First-principles data

We ran PBEsol on Bi2SrS4 [Cmcm, no. 63] and found that its Voigt–Reuss–Hill shear modulus is 25.19 GPa, its aggregate Young's modulus Y (VRH) is 66.39 GPa, its ν_VRH is 0.318, its longitudinal wave speed c_L in a polycrystal is 4.007 km/s and its speed of sound (shear waves, polycrystal) is 2.071 km/s. When Bi2SnAu3 [I4/mmm, no. 139] is calculated with optB88-vdW, the electronic density of states near the Fermi level (within about 0.2 eV) is 0.487 states/eV per atom.